Calculated properties

Calculations on an N atom (bonded to 3 H, and to Ga of the surface) of intact adsorbed NH3 on bare (110) face of GaAs (θ = 0.74 nm⁻²) with r²SCAN ΔSCF on r²SCAN+rVV10 geometries (remark: not checked against measurements) yield a shift in N 1s core ionisation energy relative to nitrogen attached to 3 H in NH₃ gas of -0.12 eV, a N 1s CLS in the initial-state approximation, relative to N bonded to 3 H in an isolated NH₃ molecule of 2.86 eV and a final-state contribution to the N 1s core-level shift relative to N bonded to 3 H in gas-phase NH₃ of -2.98 eV. With HSE06 ΔSCF on r²SCAN+rVV10 geometries, we obtain for an N atom (bonded to 2 C, and to Hf of the surface) of intact adsorbed pyridine on fluorinated monoclinic HfO2(001), with 7.6 bridging F per nm² (coverage 0.95 per nm²) (remark: not checked against measurements; one of several forms of this termination; the surface is metastable, as it has a lower form) a N 1s BE shift from N bonded to 2 C in gaseous pyridine of 1.06 eV. Calculations on an N atom (in C4H13N2Si; bonded to 2 C and Si; accepting an H bond from N; one of 2 alike) of the adsorbed product of the step N-H* + SiH(NMe2)3 → N-SiH(NMe2)2* + HNMe2 on AlN(10-10) fully covered with Al-NH₂ and N-H groups (one NH₂ per top Al, one H per top N) (θ = 1.08 nm⁻²) with r²SCAN ΔSCF on r²SCAN+rVV10 geometries (remark: not checked against measurements; the product may have lower forms) yield a N 1s core-level shift relative to N bonded to 2 C and Si in gas-phase SiH(NMe2)3 of -1.10 eV, an initial-state N 1s binding-energy shift vs. N bound to 2 C and Si in gas-phase tris(dimethylamino)silane (TDMAS) of -0.17 eV and a final-state contribution to the N 1s core-level shift vs. N bonded to 2 C and Si in gas-phase SiH(NMe2)3 of -0.93 eV. With HSE06 ΔSCF on r²SCAN+rVV10 geometries, we obtain for an N atom (in C9H24HfN3; bonded to 2 C and Hf, and to Zr of the surface) of the adsorbed product of the step O-H* + Hf(NEtMe)4 → O-Hf(NEtMe)3* + HNEtMe on hydroxylated monoclinic ZrO2(-111), with 2.3 terminal OH, 2.3 bridging OH and 2.3 H2O per nm² (coverage 0.75 per nm²) (remark: not checked against measurements; the product may have lower forms) a binding-energy offset of the N 1s photoemission line from that of N bonded to one Hf and 2 C in Hf(NMeEt)4 gas of -0.24 eV. With HSE06 ΔSCF on r²SCAN+rVV10 geometries, we obtain for an N atom (bonded to 2 C and Zr, and to Ge of the surface; one of 2 alike) of intact adsorbed ZrCp(NMe2)3 on clean Ge(100)-p(2×2) with buckled dimers (θ = 0.78 nm⁻²) (remark: not checked against measurements) a N 1s chemical shift relative to N bonded to 2 C and Zr in gaseous cyclopentadienyltris(dimethylamido)zirconium, averaged over 3 such atoms of 1.37 eV. With RPBE ΔSCF on r²SCAN+rVV10 geometries, we obtain for an N atom (in C2H6N; bonded to 2 C, and to 2 Pt of the surface) of the adsorbed product of the step SiMe3* → SiMe2* + Me* (earlier: SiMe3(NMe2) dissociates at its bond to NMe2) on bare Pt(111) (coverage 0.94 per nm²) (remark: not checked against measurements; the program warned about the relaxation's electronic state; the product may have lower forms) a core-level N 1s binding-energy shift (relative to N bonded to 2 C and Si in gaseous SiMe3(NMe2), after adding the adsorbate-free surface's work function) of 0.41 eV. With PBEsol ΔSCF on r²SCAN+rVV10 geometries, we obtain for an N atom (in a molecule with no bond to the surface; bonded to 3 C; one of 2 alike) of intact adsorbed 1,3-dimethylimidazol-2-ylidene on (OH + H)/Si(100)-(2×1) (one pair per dimer, all OH on one side of the row) (θ = 0.85 nm⁻²) (remark: not checked against measurements; the surface is metastable, as it has a lower form; at best metastable, as a reacted form is lower; less sure, as electrons probably drifted into a level that the hole pulls down) a core-level N 1s binding-energy shift relative to N bonded to 3 C in gaseous IMe of 0.20 eV. Calculations on an N atom (bonded to 1 N at 1.52 Å, 2 Si at 1.90 to 1.92 Å and 1 Ga at 2.14 Å; 0.0 Å from the defect's centre; 1.4 Å into the amorphous Si3N4 from the interface at the Ga face (0001) of GaN) at an N dangling bond (backed by two Si and one Ga) (charge +1; 1.4 Å into the amorphous Si3N4 from the interface at the Ga face (0001) of GaN) in a stack of Si₃N₄/GaN (polar faces) with PBEsol ΔSCF on HSE06 geometries (remark: atoms' shifts narrowly missed their lab check; one small model of the interface; includes this model's interface dipole) yield a N 1s CLS vs. the mean BE in the defect-free GaN interior of 2.47 eV, a N 1s core-level shift in the initial-state approximation, relative to the average for atoms inside the GaN in the absence of the defect of 2.16 eV and a screening part of ΔBE(N 1s) vs. avg. BE inside defect-free GaN of 0.31 eV. With HSE06 ΔSCF, we obtain for an N atom (bonded to 4 Ga at 1.91 to 1.97 Å; 2.4 Å from the defect's centre; 0.9 Å into the Al0.25Ga0.75N from the interface at the Ga face (0001) of GaN) at interstitial H (charge -1; 2.3 Å into the Al0.25Ga0.75N from the interface at the Ga face (0001) of GaN) in a stack of pseudomorphic Al0.25Ga0.75N on GaN(0001) (remark: atoms' shifts narrowly missed their lab check; one small model of the interface; the alloy is an ordered stand-in; includes this model's interface dipole) a N 1s CLS vs. the mean BE in the defect-free GaN interior of -0.73 eV. With r²SCAN ΔSCF on r²SCAN+rVV10 geometries, we obtain for an N atom (in C2H6N; bonded to 2 C, and to Al of the surface) of reacted Ta(NMe2)5 (split into C8H24N4Ta (on Al and O) and C2H6N (on Al)) on bare α-Al2O3(0001) (coverage 0.73 per nm²) (remark: not checked against measurements; other products may be lower) a N 1s core-level shift referenced to N with 2 C neighbours and one Ta neighbour in Ta(NMe2)5 vapour, averaged over 5 such atoms of -0.88 eV, a ground-state (initial-state) contribution to the N 1s binding-energy shift relative to N bonded to 2 C and Ta in gaseous Ta(NMe2)5, averaged over 5 such atoms of -0.71 eV and a final-state contribution to the N 1s core-level shift vs. N bonded to 2 C and Ta in gas-phase Ta(NMe2)5, averaged over 5 such atoms of -0.17 eV. Calculations on an N atom (in C11H24N3Zr; bonded to 2 C and Zr; N-C 1.44 Å, N-Zr 2.08 Å) of reacted ZrCp(NMe2)3 (turned into C11H24N3Zr (with H from the slab, on O)) on am-SiO₂ with a surface OH concentration of 4.1 per nm² (θ = 0.69 nm⁻²) with r²SCAN ΔSCF on r²SCAN+rVV10 geometries (remark: not checked against measurements; one small patch, and a learned potential made the glass; the surface is metastable, as it has a lower form; other products may be lower) yield a N 1s chemical shift relative to N bonded to 2 C and Zr in gaseous cyclopentadienyltris(dimethylamido)zirconium, averaged over 3 such atoms of -0.46 eV, an initial-state part of the N 1s shift (relative to N bonded to 2 C and Zr in gaseous ZrCp(NMe2)3, a mean over 3 such atoms) of 0.07 eV and a final-state (screening) part of the N 1s shift (relative to N bonded to 2 C and Zr in gaseous ZrCp(NMe2)3, a mean over 3 such atoms) of -0.53 eV. With r²SCAN ΔSCF on r²SCAN+rVV10 geometries, we obtain for an N atom (in C9H17N2Zr; bonded to 2 C and Zr; one of 2 alike) of the adsorbed product of the step O-H* + ZrCp(NMe2)3 → O-Zr(C5H5)(NMe2)2* + HNMe2 on am-Ta₂O₅ with a surface OH concentration of 4.7 per nm² (θ = 0.79 nm⁻²) (remark: not checked against measurements; one small patch, and a learned potential made the glass; the surface is metastable, as it has a lower form; the product may have lower forms) a N 1s chemical shift relative to N bonded to 2 C and Zr in gaseous cyclopentadienyltris(dimethylamido)zirconium, averaged over 3 such atoms of -0.13 eV, an initial-state part of the N 1s shift (relative to N bonded to 2 C and Zr in gaseous ZrCp(NMe2)3, a mean over 3 such atoms) of 0.62 eV and a final-state (screening) part of the N 1s shift (relative to N bonded to 2 C and Zr in gaseous ZrCp(NMe2)3, a mean over 3 such atoms) of -0.75 eV. Calculations on an N atom (bonded to 2 Si at 1.63 Å with an angle of 121°; 3.8 Å from the defect's centre; 3.4 Å into the amorphous Si3N4 from the interface) at a Si dangling bond (backed by three N) with B in place of the Si (charge -2; 6.6 Å into the amorphous Si3N4 from the interface) in a stack of SiO2 on Si3N4 with PBEsol ΔSCF on HSE06 geometries (remark: atoms' shifts narrowly missed their lab check; one small model of the interface; its carriers may lie in a trap of the stack's own) yield a nitrogen 1s binding energy minus its average over the interior of the amorphous Si₃N₄ lacking the defect of -3.04 eV, a N 1s binding energy shift due to initial-state effects, relative to the line averaged over the interior of the amorphous Si₃N₄ before the defect is introduced of -2.95 eV and a N 1s final-state shift, referenced to the mean peak position in the interior of the pristine amorphous Si₃N₄ of -0.09 eV. With LAK ΔSCF on r²SCAN geometries, we obtain for an N atom (bonded to 6 Ti at 2.05 to 2.20 Å; bonded to the added Ti; in the electrode's outer plane) at Ti on Hf's site (2.1 Å into the amorphous HfO2 from the electrode's outer plane) in a stack of TiN(001)/a-HfO₂/TiN(001) MIM structure (remark: atoms' shifts narrowly missed their lab check; one small model of the interface; the stack has a lower, rebuilt form) a N 1s chemical shift relative to the same atom in the absence of the defect of 0.12 eV. Calculations on an N atom (bonded to 4 Si at 1.78 to 1.96 Å; 2.1 Å from the defect's centre; 4.1 Å into the amorphous Si3N4 from the interface at the N face (000-1) of Al0.25Ga0.75N) at an N vacancy (charge +3; 4.0 Å into the amorphous Si3N4 from the interface at the N face (000-1) of Al0.25Ga0.75N) in a stack of Si₃N₄/Al₀.₂₅Ga₀.₇₅N (polar faces) with PBEsol ΔSCF on HSE06 geometries (remark: atoms' shifts narrowly missed their lab check; one small model of the interface) yield a N 1s chemical shift relative to the same atom in the absence of the defect of 2.54 eV, a N 1s initial-state shift referenced to the same atom without the defect of 2.89 eV and a final-state (screening) contribution to the N 1s binding energy shift relative to the same atom in the defect-free structure of -0.35 eV. With PBEsol ΔSCF on r²SCAN+rVV10 geometries, we obtain for an N atom (in C10H29N5Ta; bonded to 2 C and Ta; N-C 1.45 to 1.46 Å, N-Ta 2.06 Å; one of 2 alike) of reacted Ta(NMe2)5 (split into C8H23N4Ta (on N and Si), H (on N) and C2H6N (on Si)) on bare β-Si3N4(0001) (coverage 0.67 per nm²) (remark: not checked against measurements; the surface is metastable, as it has a lower form; other products may be lower) a N 1s core-level shift referenced to N with 2 C neighbours and one Ta neighbour in Ta(NMe2)5 vapour, averaged over 5 such atoms of 1.08 eV.